Simulation summary

We ran r²SCAN on the (11-3) surface of Er2Zr3Sn4 (P21/c) and found that its E$_{surf}$ is 1.38 J m-2.
When the (10-14) surface of MoCrP2 (P63/mmc) is calculated with r²SCAN, the DFT-r2SCAN adsorption energy of atomic hydrogen is -0.51 eV, the *OH adsorption energy ΔE from r2SCAN is -1.462 eV and the atomic hydrogen adsorption energy minus OH adsorption energy from the r²SCAN meta-GGA is 0.95 eV.
We ran r²SCAN on the (301) surface plane of Th$_2$MgGa$_2$ (P4/mbm, tetragonal) and found that its work function Φ is 3.58 eV.
We ran HSE on CaVSiO$_5$ (C2/c, monoclinic) and found that its calculated smallest valence-to-conduction band separation at the same k-point is 2.45 eV, its density ρ is 3.69 g cm⁻³ and its formation energy with respect to competing phases is 12 meV atom⁻¹.
When Ba8Zn7Mo(CO3)8F16 (Pm) is calculated with r²SCAN, the E$_f$ is -2.52 eV atom⁻¹.
We ran PBE0, of the electrons alone, at long wavelengths on Sr$_2$Hf$_7$O$_{16}$ (R$\bar{3}$, rhombohedral) and found that its n is 1.996 and its birefringence magnitude is 0.024.
We ran HSE on V2SiO5 (P-1) (remark: the magnetic order is undecided) and found that its total magnetic moment per atom is 0.00 μ_B/atom.
When the (111) surface plane of TiAuAl$_2$ (P4/mmm, tetragonal) is calculated with r2SCAN+rVV10, the E$_{surf}$ is 1.86 J m-2.